TiN(001)/a-SiO2/TiN(001) MIM structure with 1.7 added oxygen atoms per nm², O atom (bonded to 2 Si at 1.64 to 1.75 Å and 1 Ti at 2.18 Å; 3.3 Å from the defect's centre; 2.1 Å into the amorphous SiO2 from the electrode's outer plane) at F on O's site (2.0 Å into the amorphous SiO2 from the electrode's outer plane) in a stack
functional: r²SCAN ΔSCF
remark: atoms' shifts narrowly missed their lab check; one small model of the interface; the oxide's binding energies are probably too high
Fermi-level-referenced O 1s binding energy (calibrated with one measured line): 532.71 eV

hydroxyl-covered wurtzite-type ZnO(0001) bearing 5.6 bridge-bonded OH groups per square nanometer, surface O atom (bonded to H and 2 Zn; accepting an H bond from O; 0.2 Å above the adsorbate-free surface's top heavy atom; one of 2 alike) beside intact adsorbed SiMe2(NMe2)2, surface concentration Γ = 0.92 nm⁻²
functional: HSE06 ΔSCF on r²SCAN+rVV10 geometries
remark: its lab check passed, but had no case like this; the slab has an unscreened polarization field; the slab's own field lowers the top's lines by roughly 0.2 eV against the substrate's; a bond of the surface opens
binding energy Eb of the oxygen 1s level with respect to the vacuum level of the surface without adsorbates (calibrated to one measured line): 534.25 eV
O 1s relative binding energy (substrate line set to zero): 1.13 eV

hydroxyl-covered hexagonal La2O3(0001) bearing 10.0 OH groups per square nanometer, surface O atom (bonded to H and 2 La, and to Al of the adsorbate; donating an H bond to O; 0.2 Å above the adsorbate-free surface's top heavy atom) beside the adsorbed product of the step O-H* + AlMe2Cl → O-AlMeCl* + CH4, surface concentration Γ = 0.83 nm⁻²
functional: HSE06 ΔSCF on r²SCAN+rVV10 geometries
remark: its lab check passed, but had no case like this; one of several forms of this termination; the surface is metastable, as it has a lower form; the product may have lower forms; a little less sure, as it converged slowly
binding energy Eb of the oxygen 1s level with respect to the vacuum level of the surface without adsorbates (calibrated to one measured line): 535.16 eV

bare Pt(111), O atom (bonded to H and C; donating an H bond to O) of intact adsorbed acetylacetone (enol), coverage 0.94 per nm²
functional: r²SCAN ΔSCF on r²SCAN+rVV10 geometries
remark: its lab check passed, but had no case like this
O 1s BE (vs. EF, one-point calibration to experiment): 532.21 eV

α-cristobalite SiO2(101) with 4.9 single silanols per nm², O atom (in C4H10AlO3; bonded to 2 O) of the adsorbed product of the step O-AlEt2* + O3 → O-AlEt(OOOEt)* (earlier: AlEt3 monomer binds at O-H and loses Et as C2H6), coverage 0.61 per nm²
functional: HSE06 ΔSCF on r²SCAN+rVV10 geometries
remark: its lab check passed, but had no case like this; the product may have lower forms; less sure, as electrons probably drifted into a level that the hole pulls down
binding energy Eb of the oxygen 1s level with respect to the vacuum level of the surface without adsorbates (calibrated to one measured line): 540.06 eV
O 1s relative binding energy (substrate line set to zero): 2.11 eV

AlN(10-10) with coadsorbed OH and H, one on each first-layer Al and N atom, respectively, surface O atom (bonded to 2 H and Al; donating an H bond to Cl, donating an H bond to O; level with the adsorbate-free surface's top heavy atom) beside intact adsorbed BCl3, surface concentration Γ = 1.08 nm⁻²
functional: r²SCAN ΔSCF on r²SCAN+rVV10 geometries
remark: its lab check passed, but had no case like this; the surface is metastable, as it has a lower form; a bond of the surface opens
binding energy Eb of the oxygen 1s level with respect to the vacuum level of the surface without adsorbates (calibrated to one measured line): 538.71 eV

amorphous HfO2 surface with OH at an areal density of 6.7 nm⁻², surface O atom (bonded to 3 Hf, and to Si of the adsorbate; 2.5 Å below the adsorbate-free surface's top heavy atom) beside intact adsorbed SiH2, surface concentration Γ = 0.84 nm⁻²
functional: r²SCAN ΔSCF on r²SCAN+rVV10 geometries
remark: its lab check passed, but had no case like this; one small patch, and a learned potential made the glass; at best metastable, as a reacted form is lower; a bond of the surface opens
binding energy Eb of the oxygen 1s level with respect to the vacuum level of the surface without adsorbates (calibrated to one measured line): 535.16 eV
O 1s relative binding energy (substrate line set to zero): 0.81 eV
initial-state contribution to the substrate-referenced oxygen 1s binding-energy shift: 0.72 eV
O 1s final-state shift vs. the substrate line: 0.09 eV

hydroxylated (-111) surface of monoclinic ZrO2 with 4.5 bridging OH groups per nm², surface O atom (bonded to 3 Zr, and to W of the adsorbate; 0.8 Å below the adsorbate-free surface's top heavy atom) beside intact adsorbed WF6, surface concentration Γ = 0.75 nm⁻²
functional: PBEsol ΔSCF on r²SCAN+rVV10 geometries
remark: its lab check passed, but had no case like this; a bond of the surface opens
binding energy Eb of the oxygen 1s level with respect to the vacuum level of the surface without adsorbates (calibrated to one measured line): 535.65 eV
O 1s relative binding energy (substrate line set to zero): 0.82 eV

amorphous Al2O3 surface with OH at an areal density of 7.2 nm⁻², surface O atom (bonded to 2 Al, and to Zn of the adsorbate; 2.2 Å below the adsorbate-free surface's top heavy atom) beside the adsorbed product of the step O-H* + ZnEt2 → O-ZnEt* + C2H6, surface concentration Γ = 0.90 nm⁻²
functional: r²SCAN ΔSCF on r²SCAN+rVV10 geometries
remark: its lab check passed, but had no case like this; one small patch, and a learned potential made the glass; the surface is metastable, as it has a lower form; the product may have lower forms
binding energy Eb of the oxygen 1s level with respect to the vacuum level of the surface without adsorbates (calibrated to one measured line): 536.12 eV
O 1s relative binding energy (substrate line set to zero): 0.09 eV
initial-state contribution to the substrate-referenced oxygen 1s binding-energy shift: 0.32 eV
O 1s final-state shift vs. the substrate line: -0.23 eV

hydroxylated bixbyite In2O3(111), with 3.4 bridging OH per nm², surface O atom (bonded to In, and to Si of the adsorbate; 0.6 Å above the adsorbate-free surface's top heavy atom) beside the adsorbed product of the step O-H* + SiH2(NEt2)2 → O-SiH2(NEt2)* + HNEt2, coverage 0.56 per nm²
functional: PBEsol ΔSCF on r²SCAN+rVV10 geometries
remark: its lab check passed, but had no case like this; the product may have lower forms
binding energy Eb of the oxygen 1s level with respect to the vacuum level of the surface without adsorbates (calibrated to one measured line): 534.68 eV
O 1s relative binding energy (substrate line set to zero): 0.62 eV

amorphous InGaZnO4 surface with OH at an areal density of 6.9 nm⁻², surface O atom (bonded to 2 Zn, and to B of the adsorbate; 0.1 Å below the adsorbate-free surface's top heavy atom) beside the adsorbed product of the step O-H* + O-BCl2* → (O)2BCl* + HCl (earlier: BCl3 binds at O-H and loses Cl as HCl), surface concentration Γ = 0.86 nm⁻²
functional: r²SCAN ΔSCF on r²SCAN+rVV10 geometries
remark: its lab check passed, but had no case like this; one small patch, and a learned potential made the glass; the surface is metastable, as it has a lower form; the product may have lower forms
binding energy Eb of the oxygen 1s level with respect to the vacuum level of the surface without adsorbates (calibrated to one measured line): 535.85 eV
O 1s relative binding energy (substrate line set to zero): 1.30 eV
initial-state contribution to the substrate-referenced oxygen 1s binding-energy shift: 0.30 eV
O 1s final-state shift vs. the substrate line: 1.00 eV

TiN(001)/a-Ta2O5/TiN(001) MIM structure with 5.2 added oxygen atoms per nm², O atom (bonded to 1 Ti at 1.84 Å and 1 Ta at 1.92 Å with an angle of 153°; 3.5 Å from the defect's centre; 2.0 Å into the amorphous Ta2O5 from the electrode's outer plane) at interstitial H (2.4 Å into the amorphous Ta2O5 from the electrode's outer plane) in a stack
functional: PBEsol ΔSCF on r²SCAN geometries
remark: atoms' shifts narrowly missed their lab check; one small model of the interface; the oxide's binding energies are probably too high
Fermi-level-referenced O 1s binding energy (calibrated with one measured line): 530.10 eV

clean (100) surface of germanium with p(2×2) ordering of buckled dimers, O atom (in MoO2; bonded to Mo) of the adsorbed product of the step MoO2Cl* → MoO2* + Cl* (earlier: MoO2Cl2 dissociates at its bond to Cl), surface concentration Γ = 0.78 nm⁻²
functional: PBEsol ΔSCF on r²SCAN+rVV10 geometries
remark: its lab check passed, but had no case like this; the product may have lower forms; less sure, as electrons probably drifted into a level that the hole pulls down
binding energy Eb of the oxygen 1s level with respect to the vacuum level of the surface without adsorbates (calibrated to one measured line): 534.97 eV

H-terminated Si(111) (one H per top-layer Si atom), O atom (in C2H2F3O2; bonded to C, and to Si of the surface) of reacted CF3COOH (turned into C2H2F3O2 (with H from the slab, on Si)), surface concentration Γ = 0.87 nm⁻²
functional: HSE06 ΔSCF on r²SCAN+rVV10 geometries
remark: other products may be lower
binding energy Eb of the oxygen 1s level with respect to the vacuum level of the surface without adsorbates (calibrated to one measured line): 536.83 eV

HfO2 (monoclinic, (010) orientation) between TiN(001) electrode layers, O atom (bonded to 2 Hf at 2.01 to 2.04 Å and 1 Ti at 2.14 Å; 3.0 Å from the defect's centre; 2.1 Å into the monoclinic HfO2(010) from the electrode's outer plane) at Al on Hf's site (3.3 Å into the monoclinic HfO2(010) from the electrode's outer plane) in a stack
functional: r²SCAN ΔSCF
remark: atoms' shifts narrowly missed their lab check; one small model of the interface; the stack has a lower, rebuilt form; the oxide's binding energies are probably too high
Fermi-level-referenced O 1s binding energy (calibrated with one measured line): 530.82 eV

bare MgO (100) substrate, surface O atom (bonded to 4 Mg, and to Ta of the adsorbate; 0.7 Å above the adsorbate-free surface's top heavy atom) beside intact adsorbed TaCl5, surface concentration Γ = 0.71 nm⁻²
functional: PBEsol ΔSCF on r²SCAN+rVV10 geometries
remark: its lab check passed, but had no case like this; a bond of the surface opens
binding energy Eb of the oxygen 1s level with respect to the vacuum level of the surface without adsorbates (calibrated to one measured line): 535.42 eV
O 1s relative binding energy (substrate line set to zero): 1.38 eV

bare (010)-oriented β-Ga2O3 surface, surface O atom (bonded to 2 Ga, and to Ga of the adsorbate; level with the adsorbate-free surface's top heavy atom) beside reacted GaMe3 (split into C2H6Ga (on O) and CH3 (on Ga)), surface concentration Γ = 0.73 nm⁻²
functional: HSE06 ΔSCF on r²SCAN+rVV10 geometries
remark: its lab check passed, but had no case like this; the surface is metastable, as it has a lower form; other products may be lower
binding energy Eb of the oxygen 1s level with respect to the vacuum level of the surface without adsorbates (calibrated to one measured line): 536.21 eV
O 1s relative binding energy (substrate line set to zero): -0.08 eV

adsorbate-free Cu (111) facet, O atom (bonded to C and Hf; one of 2 alike) of intact adsorbed Hf(OtBu)4, surface concentration Γ = 0.67 nm⁻²
functional: PBEsol ΔSCF on r²SCAN+rVV10 geometries
remark: its lab check passed, but had no case like this
O 1s BE (vs. EF, one-point calibration to experiment): 531.08 eV

bare (0001)-oriented β-Si3N4 surface, O atom (bonded to C and Si, and to Si of the surface; O-C 1.49 Å, O-Si 1.85 Å, O-surface Si 1.75 Å) of intact adsorbed Si(OEt)4, surface concentration Γ = 0.67 nm⁻²
functional: r²SCAN ΔSCF on r²SCAN+rVV10 geometries
remark: its lab check passed, but had no case like this; the surface is metastable, as it has a lower form; partly dissociated, with a bond stretched by over 18%
binding energy Eb of the oxygen 1s level with respect to the vacuum level of the surface without adsorbates (calibrated to one measured line): 539.17 eV

adsorbate-free Co (0001) facet, O atom (in C11H10Co2O5; bonded to C, and to Co of the surface; one of 3 alike) of the adsorbed product of the step CCTBA → CO* + C11H10Co2O5* (CCTBA dissociates at its Co-C bond), surface concentration Γ = 1.19 nm⁻²
functional: r²SCAN ΔSCF on r²SCAN+rVV10 geometries
remark: its lab check passed, but had no case like this; the product may have lower forms
O 1s BE (vs. EF, one-point calibration to experiment): 531.08 eV

amorphous SiO2 film with W(110) top and bottom electrodes and 1.8 × 10¹⁴ cm⁻² of extra oxygen, O atom (bonded to 1 Si at 1.58 Å and 1 Al at 1.74 Å with an angle of 142°; bonded to the added Al; 3.6 Å into the amorphous SiO2 from the electrode's outer plane) at Al on Si's site (3.0 Å into the amorphous SiO2 from the electrode's outer plane) in a stack
functional: PBEsol ΔSCF on r²SCAN geometries
remark: atoms' shifts narrowly missed their lab check; one small model of the interface; the stack has a lower, rebuilt form; includes a wider rearrangement of the stack; the oxide's binding energies are probably too high
Fermi-level-referenced O 1s binding energy (calibrated with one measured line): 531.61 eV

(001)-oriented monoclinic HfO2 between (001)-oriented Ti3AlC electrodes, O atom (bonded to 3 Hf at 2.01 to 2.22 Å; 2.9 Å from the defect's centre; 4.8 Å into the monoclinic HfO2(001) from the electrode's outer plane) at Cl on O's site (2.2 Å into the monoclinic HfO2(001) from the electrode's outer plane) in a stack
functional: LAK ΔSCF on r²SCAN geometries
remark: atoms' shifts narrowly missed their lab check; one small model of the interface; the stack's own moments are left out; the oxide's binding energies are probably too high
Fermi-level-referenced O 1s binding energy (calibrated with one measured line): 531.43 eV

clean bixbyite Y2O3(111) surface, O atom (in C5H7O2; bonded to C, and to 2 Y of the surface) of reacted acetylacetone (enol) (split into C5H7O2 (on Y) and H (on O)), surface concentration Γ = 0.52 nm⁻²
functional: HSE06 ΔSCF on r²SCAN+rVV10 geometries
remark: its lab check passed, but had no case like this; other products may be lower
binding energy Eb of the oxygen 1s level with respect to the vacuum level of the surface without adsorbates (calibrated to one measured line): 536.54 eV
O 1s relative binding energy (substrate line set to zero): 2.79 eV

adsorbate-free Mo (110) facet, O atom (bonded to C and Ti, and to Mo of the surface; one of 4 alike) of intact adsorbed Ti(OMe)4, surface concentration Γ = 0.89 nm⁻²
functional: RPBE ΔSCF on r²SCAN+rVV10 geometries
remark: its lab check passed, but had no case like this
O 1s BE (vs. EF, one-point calibration to experiment): 531.51 eV